1. Si4O5N2/Si(001) interface, N atom (bonded to 3 Si at 1.71 to 1.72 Å; 3.0 Å into the amorphous Si4O5N2 from the interface) in a stack: PBEsol ΔSCF on HSE06 geometries (remark: atoms' shifts narrowly missed their lab check; one small model of the interface) N 1s core-electron binding energy shift (ΔCEBE), with the a-Si4O5N2 interior average set to zero -0.35 eV, initial-state ΔBE(N 1s) vs. mean line in the a-Si4O5N2 interior -0.28 eV, N 1s final-state shift vs. the mean BE inside the a-Si4O5N2 layer -0.07 eV
2. amorphous Al2O3 film surface with an areal OH density of 7.2/nm², reaction [C4H7O2]* + Mo(CO)6 → [C4H7O2]Mo(CO)5* + CO at a full inhibitor layer of butanoic acid (bound by nPrCOOH + OH* → C4H7O2* + H2O; 4.5 per nm²), lateral cell area 1.11 nm², under 10 Pa of gas: transition-state theory on rev-vdW-DF2//r2SCAN+rVV10 (remark: not checked against measurements; one patch of a glass that a learned potential made; the slab has a lower form; with estimated vibrations) Arrhenius activation energy E_a with the adsorbed state as initial state, T = 250 °C 1.66 eV, log10(k/s⁻¹) from the adsorbed state at 250 °C -3.7, lg(k_rev/s⁻¹), T = 250 °C 10.0, log10 γ (γ = reaction probability per collision) at 250 °C -17.2